Within MACE-MPA-0 (machine-learned potential), intermetallic FeSn<sub>4</sub> in P4/mcc is found to have an E<sub>form</sub> of 0.06 eV/atom.